DFT results

crystal, space group, case, theory, remark, ΔEf [eV per atom]
AgAu3C4N4S4, P1, -, r²SCAN, doubtful, 0.21
orthorhombic Al2CuPtRu2, No. 65, -, HSE06, doubtful: it includes the strain energy of another functional's geometry, -0.60
trigonal Sn2AgAuCo, No. 156, -, PBEsol, -, 0.03
SnSi2Ge3, C2/m, -, PBEsol, -, 0.08
orthorhombic scandium sesquiselenide, No. 70, -, WC, doubtful: it includes the strain energy of another functional's geometry, -1.81
orthorhombic Na4Ag2SbBi, No. 38, -, BEEF-vdW, -, -0.32
Hf2PtSe4Te2, Cm, "sheet, 1 layer", LDA, doubtful: it includes the strain energy of another functional's geometry, -0.76
trigonal Ba3Se2Po, No. 164, -, PET-MAD-S 1.6+D3(BJ) (machine-learned potential), -, -2.25
monoclinic Sn3Nb2S6Se4, No. 8, -, rVV10, -, -0.63
orthorhombic Na4C4P3N, No. 42, -, HSE06, -, 0.44
cubic GaIr7, No. 225, -, LDA, -, -0.07
monoclinic Ni3PtPdGeSi3, No. 6, -, r²SCAN, -, -0.35